DFT results

1. zirconium substituting for aluminum near the interface of amorphous ZrO₂ on amorphous Al₂O₃, 5.0 Å into the amorphous Al2O3 from interface 1, at a site bonded to 5 O: TASK (remark: one site in one model; shallow levels aren't counted) most stable charge state over the full E_F range of the a-ZrO₂ bandgap 1 e